Formula  Space group  Functional  Fermi-level density of states [per eV per atom]
In3TiSc2  Cmmm, orthorhombic  r²SCAN  0.43
PtPdBa2  P21/m, monoclinic  r²SCAN  0.13
Pt19Ge12  C2  r²SCAN  0.30
Al2GaTi5  I4/mmm, tetragonal  r²SCAN  0.92
La2Ru3  Cmce  r²SCAN  0.47
FeB2  Pmmn, orthorhombic  r²SCAN  0.18
V5As  Cmmm, orthorhombic  r²SCAN  0.55
Ti4C2BiS  P-6m2, hexagonal  r²SCAN  0.45
Zn3Pt2Y  P6/mmm, hexagonal  r²SCAN  0.44
Ag3YCa2  P4/mmm, tetragonal  r²SCAN  0.70
MnSrAsO6  P312, trigonal  r2SCAN+U  0.20
MgCa2Ge2  P4/mbm, tetragonal  r²SCAN  0.40
ScMgS2  R-3m, rhombohedral  r²SCAN  0.42
In5CrY  P4/mmm, tetragonal  r²SCAN  0.37
Al3Au8Sr3  C2/m, monoclinic  r²SCAN  0.38
Ni16Mn3Cr3Si7  R3m, rhombohedral  r²SCAN  0.57